DFT results

Calculations on orthorhombic MgZr2 (Cmcm, no. 63) with r²SCAN yield an average net Bader charge per Mg atom of 1.20 e and an average net Bader charge per Zr atom of -0.60 e.

With r²SCAN, we obtain for Ti6CTe (R-3m) an average net Bader charge per Ti atom of 0.66 e, an average net Bader charge per C atom of -2.39 e and an average net Bader charge per Te atom of -1.55 e.